Calculated properties

formula & space group & case & method & mean LTC at 300 K and 50 nm grain size from BTE calculations with a machine-learned force field after changing the mass of one element [W m-1 K-1] \\
\hline
HgAs2O6 & P-31m & temperature: 300, grain: 50, mass of: Hg, mass: 24.0 & Boltzmann equation in PET-MAD, on a structure that the potential relaxed and DFT didn't, with Hg's mass set to 24 & 8.10 \\